Simulation summary

According to r²SCAN+rVV10, a-Ti–Ta–Lu–O (17.8 at.% Ti, 11.7 at.% Ta, 2.2 at.% Lu and 68.3 at.% O) (remark: a learned potential made the glass) has a harmonic heat capacity (500 K) of 0.492 J/(g K) and a harmonic heat capacity (600 K) of 0.511 J/(g K).

At the r²SCAN+rVV10 level, amorphous Ta67Ge33 oxide (remark: a learned potential made the glass) shows a harmonic heat capacity (500 K) of 0.396 J/(g K) and a harmonic heat capacity (600 K) of 0.412 J/(g K).

At the r²SCAN+rVV10 level, a-Hf–Al–O–N (23 at.% Hf, 16.6 at.% Al, 39.2 at.% O and 21.1 at.% N) (remark: a learned potential made the glass) shows a harmonic heat capacity (500 K) of 0.396 J/(g K) and a harmonic heat capacity (600 K) of 0.413 J/(g K).

At the r²SCAN+rVV10 level, amorphous Si89Al11 oxynitride with 35% N (remark: a learned potential made the glass) shows a harmonic heat capacity (500 K) of 0.968 J/(g K) and a harmonic heat capacity (600 K) of 1.04 J/(g K).

According to r²SCAN+rVV10, a-Hf–Al–O (29.1 at.% Hf, 5.1 at.% Al and 65.8 at.% O) (remark: a learned potential made the glass) has a harmonic heat capacity (500 K) of 0.345 J/(g K) and a harmonic heat capacity (600 K) of 0.358 J/(g K).

At the r²SCAN+rVV10 level, a-Ga–Si–O (26.4 at.% Ga, 11.3 at.% Si and 62.3 at.% O) (remark: a learned potential made the glass) shows a harmonic heat capacity (500 K) of 0.670 J/(g K) and a harmonic heat capacity (600 K) of 0.701 J/(g K).

At the r2SCAN meta-GGA level, amorphous Co61Ga20Zr19 (remark: a learned potential made the glass) shows a harmonic heat capacity (500 K) of 0.361 J/(g K) and a harmonic heat capacity (600 K) of 0.364 J/(g K).

According to r²SCAN+rVV10, a-Si–Ca–O–N (26.4 at.% Si, 16.9 at.% Ca, 31.2 at.% O and 25.6 at.% N) (remark: a learned potential made the glass) has a harmonic heat capacity (500 K) of 0.902 J/(g K) and a harmonic heat capacity (600 K) of 0.951 J/(g K).

According to r²SCAN+rVV10, amorphous B56Si44 oxynitride with 6% N (remark: a learned potential made the glass) has a harmonic heat capacity (500 K) of 1.09 J/(g K) and a harmonic heat capacity (600 K) of 1.18 J/(g K).

At the r²SCAN+rVV10 level, a-GaGeTeSe (atomic ratio Ga:Ge:Te:Se = 19:25:10:46) (remark: a learned potential made the glass) shows a harmonic heat capacity (100 K) of 0.218 J/(g K), a harmonic heat capacity (150 K) of 0.260 J/(g K), a harmonic heat capacity (200 K) of 0.279 J/(g K), a harmonic heat capacity (250 K) of 0.289 J/(g K), a harmonic heat capacity (300 K) of 0.295 J/(g K) and a harmonic heat capacity (400 K) of 0.301 J/(g K).

According to r²SCAN+rVV10, a-GeSbTeS (atomic ratio Ge:Sb:Te:S = 5:8:37:50) (remark: a learned potential made the glass) has a harmonic heat capacity (100 K) of 0.216 J/(g K), a harmonic heat capacity (150 K) of 0.258 J/(g K), a harmonic heat capacity (200 K) of 0.281 J/(g K), a harmonic heat capacity (250 K) of 0.295 J/(g K), a harmonic heat capacity (300 K) of 0.303 J/(g K) and a harmonic heat capacity (400 K) of 0.312 J/(g K).

At the r²SCAN+rVV10 level, amorphous Ge27As19Te54 (remark: a learned potential made the glass) shows a harmonic heat capacity (100 K) of 0.186 J/(g K), a harmonic heat capacity (150 K) of 0.212 J/(g K), a harmonic heat capacity (200 K) of 0.224 J/(g K), a harmonic heat capacity (250 K) of 0.231 J/(g K), a harmonic heat capacity (300 K) of 0.234 J/(g K) and a harmonic heat capacity (400 K) of 0.238 J/(g K).

At the r²SCAN+rVV10 level, amorphous La81Al19 oxide (remark: a learned potential made the glass) shows a harmonic heat capacity (100 K) of 0.181 J/(g K), a harmonic heat capacity (150 K) of 0.254 J/(g K), a harmonic heat capacity (200 K) of 0.304 J/(g K), a harmonic heat capacity (250 K) of 0.338 J/(g K), a harmonic heat capacity (300 K) of 0.362 J/(g K) and a harmonic heat capacity (400 K) of 0.391 J/(g K).

At the r²SCAN+rVV10 level, a-GeAsTe (atomic ratio Ge:As:Te = 29:12:59) (remark: a learned potential made the glass) shows a harmonic heat capacity (100 K) of 0.184 J/(g K), a harmonic heat capacity (150 K) of 0.209 J/(g K), a harmonic heat capacity (200 K) of 0.220 J/(g K), a harmonic heat capacity (250 K) of 0.226 J/(g K), a harmonic heat capacity (300 K) of 0.229 J/(g K) and a harmonic heat capacity (400 K) of 0.232 J/(g K).

According to r²SCAN+rVV10, a-Si–B–K–O (19.6 at.% Si, 11.8 at.% B, 7.8 at.% K and 60.8 at.% O) (remark: a learned potential made the glass) has a harmonic heat capacity (500 K) of 0.990 J/(g K) and a harmonic heat capacity (600 K) of 1.06 J/(g K).

At the r²SCAN+rVV10 level, a-In2Ge5Te3 (remark: a learned potential made the glass) shows a harmonic heat capacity (500 K) of 0.252 J/(g K) and a harmonic heat capacity (600 K) of 0.253 J/(g K).

According to r2SCAN meta-GGA, WCuP metallic glass (atomic ratio W:Cu:P = 80:15:5) (remark: a learned potential made the glass) has a harmonic heat capacity (500 K) of 0.155 J/(g K) and a harmonic heat capacity (600 K) of 0.156 J/(g K).

At the r²SCAN+rVV10 level, a-Sn21.3Zn18.1O60.6 (remark: a learned potential made the glass) shows a harmonic heat capacity (100 K) of 0.183 J/(g K), a harmonic heat capacity (150 K) of 0.267 J/(g K), a harmonic heat capacity (200 K) of 0.331 J/(g K), a harmonic heat capacity (250 K) of 0.379 J/(g K), a harmonic heat capacity (300 K) of 0.413 J/(g K) and a harmonic heat capacity (400 K) of 0.457 J/(g K).

At the r²SCAN+rVV10 level, a-Al–La–Zr–O (20.8 at.% Al, 14.9 at.% La, 3.5 at.% Zr and 60.7 at.% O) (remark: a learned potential made the glass) shows a harmonic heat capacity (500 K) of 0.557 J/(g K) and a harmonic heat capacity (600 K) of 0.578 J/(g K).

At the r2SCAN meta-GGA level, FeCoZr metallic glass (atomic ratio Fe:Co:Zr = 54:34:12) (remark: a learned potential made the glass; some cells are partly ordered) shows a harmonic heat capacity (100 K) of 0.231 J/(g K), a harmonic heat capacity (150 K) of 0.308 J/(g K), a harmonic heat capacity (200 K) of 0.346 J/(g K), a harmonic heat capacity (250 K) of 0.366 J/(g K), a harmonic heat capacity (300 K) of 0.378 J/(g K) and a harmonic heat capacity (400 K) of 0.391 J/(g K).

At the r²SCAN+rVV10 level, a-Hf–Al–La–O (13.8 at.% Hf, 12.3 at.% Al, 11.2 at.% La and 62.8 at.% O) (remark: a learned potential made the glass) shows a harmonic heat capacity (100 K) of 0.149 J/(g K), a harmonic heat capacity (150 K) of 0.220 J/(g K), a harmonic heat capacity (200 K) of 0.276 J/(g K), a harmonic heat capacity (250 K) of 0.318 J/(g K), a harmonic heat capacity (300 K) of 0.350 J/(g K) and a harmonic heat capacity (400 K) of 0.390 J/(g K).

According to r²SCAN+rVV10, amorphous Hf72Si28 oxynitride with 50% N (remark: a learned potential made the glass) has a harmonic heat capacity (100 K) of 0.117 J/(g K), a harmonic heat capacity (150 K) of 0.172 J/(g K), a harmonic heat capacity (200 K) of 0.218 J/(g K), a harmonic heat capacity (250 K) of 0.255 J/(g K), a harmonic heat capacity (300 K) of 0.284 J/(g K) and a harmonic heat capacity (400 K) of 0.323 J/(g K).

At the r²SCAN+rVV10 level, a-SnGeSe (atomic ratio Sn:Ge:Se = 5:38:57) (remark: a learned potential made the glass) shows a harmonic heat capacity (100 K) of 0.223 J/(g K), a harmonic heat capacity (150 K) of 0.265 J/(g K), a harmonic heat capacity (200 K) of 0.285 J/(g K), a harmonic heat capacity (250 K) of 0.296 J/(g K), a harmonic heat capacity (300 K) of 0.302 J/(g K) and a harmonic heat capacity (400 K) of 0.309 J/(g K).

According to r2SCAN meta-GGA, Co6Fe3B metallic glass (remark: a learned potential made the glass) has a harmonic heat capacity (500 K) of 0.449 J/(g K) and a harmonic heat capacity (600 K) of 0.454 J/(g K).

At the r²SCAN+rVV10 level, a-Nb–La–O (21.4 at.% Nb, 10.1 at.% La and 68.6 at.% O) (remark: a learned potential made the glass) shows a harmonic heat capacity (500 K) of 0.497 J/(g K) and a harmonic heat capacity (600 K) of 0.514 J/(g K).

At the r²SCAN+rVV10 level, a-GeSe4 (remark: a learned potential made the glass) shows a harmonic heat capacity (100 K) of 0.220 J/(g K), a harmonic heat capacity (150 K) of 0.263 J/(g K), a harmonic heat capacity (200 K) of 0.284 J/(g K), a harmonic heat capacity (250 K) of 0.296 J/(g K), a harmonic heat capacity (300 K) of 0.303 J/(g K) and a harmonic heat capacity (400 K) of 0.311 J/(g K).

At the r2SCAN meta-GGA level, FeCoB metallic glass (atomic ratio Fe:Co:B = 37:31:32) (remark: a learned potential made the glass) shows a harmonic heat capacity (100 K) of 0.224 J/(g K), a harmonic heat capacity (150 K) of 0.332 J/(g K), a harmonic heat capacity (200 K) of 0.402 J/(g K), a harmonic heat capacity (250 K) of 0.450 J/(g K), a harmonic heat capacity (300 K) of 0.482 J/(g K) and a harmonic heat capacity (400 K) of 0.521 J/(g K).

At the r²SCAN+rVV10 level, a-Al–Si–Hf–O–N (36.1 at.% Al, 5.3 at.% Si, 2.6 at.% Hf, 28 at.% O and 28 at.% N) (remark: a learned potential made the glass) shows a harmonic heat capacity (500 K) of 0.843 J/(g K) and a harmonic heat capacity (600 K) of 0.891 J/(g K).

According to r2SCAN meta-GGA, amorphous Mo79W21 (remark: a learned potential made the glass; some cells are partly ordered) has a harmonic heat capacity (100 K) of 0.142 J/(g K), a harmonic heat capacity (150 K) of 0.177 J/(g K), a harmonic heat capacity (200 K) of 0.193 J/(g K), a harmonic heat capacity (250 K) of 0.202 J/(g K), a harmonic heat capacity (300 K) of 0.206 J/(g K) and a harmonic heat capacity (400 K) of 0.211 J/(g K).

At the r2SCAN meta-GGA level, FeYCoB metallic glass (atomic ratio Fe:Y:Co:B = 76:10:8:6) (remark: a learned potential made the glass) shows a harmonic heat capacity (500 K) of 0.425 J/(g K) and a harmonic heat capacity (600 K) of 0.430 J/(g K).

According to r²SCAN+rVV10, a-SiC2.333 (density 2.770 g/cm³) (remark: a learned potential made the glass) has a harmonic heat capacity (100 K) of 0.160 J/(g K), a harmonic heat capacity (150 K) of 0.326 J/(g K), a harmonic heat capacity (200 K) of 0.488 J/(g K), a harmonic heat capacity (250 K) of 0.634 J/(g K), a harmonic heat capacity (300 K) of 0.759 J/(g K) and a harmonic heat capacity (400 K) of 0.953 J/(g K).

At the r2SCAN meta-GGA level, FeCoSiP metallic glass (atomic ratio Fe:Co:Si:P = 48:22:5:25) (remark: a learned potential made the glass) shows a harmonic heat capacity (500 K) of 0.488 J/(g K) and a harmonic heat capacity (600 K) of 0.494 J/(g K).